* Pb3Ge5 (space group Pm): DFT (PBEsol) average volume per atom 28.0 A^3/atom
* ordered Ta0.25Nb0.75C (space group C2/m), constrained to the TaNb3N4 lattice: LAK mean density of states in a window of roughly ±0.2 eV centred on E_F 0.323 states/eV per atom